First-principles data

At the r2SCAN+rVV10 level, the reaction O-[C3H9Si]* + MoCl5 → O-MoCl4* + [C3H9Si]Cl at a full inhibitor layer of (dimethylamino)trimethylsilane (bound by SiMe3(NMe2) + H* → SiC3H9* + C2H7N; 2.7 per nm²), less one molecule per cell, on OH-terminated amorphous Al2O3 (7.2 OH nm⁻²) (supercell area of 1.11 nm²) (remark: one patch of a glass that a learned potential made; the slab has a lower form) shows a reacting Si-Cl distance at the transition state of 2.59 Å, a reacting Mo-O distance at the transition state of 1.89 Å, a reacting Si-O distance at the transition state of 2.10 Å and a reacting Mo-Cl distance at the transition state of 2.45 Å.